First-principles data

| Formula | Case | Theory | Shortest bond from adsorbate Zr to surface F [Å] | Largest change in Zr-Cl bond length on adsorption [Å] |
|---|---|---|---|---|
| ZrCl₄/α-quartz SiO₂(0001) (9.7 F nm⁻²) | coverage 0.70 per nm², intact | r2SCAN+rVV10 | 2.50 | 0.028 |